1. As₈Ga₃In₅ (space group #146), point defect Al_Ga, 1 out of 6: HSE calculated electronic gap between occupied and empty levels 0.051 eV
2. wurtzite InSb (space group P63mc), Cd substituting for In, 12.5% Cd: DFT-LDA calculated electronic gap between occupied and empty levels 0.000 eV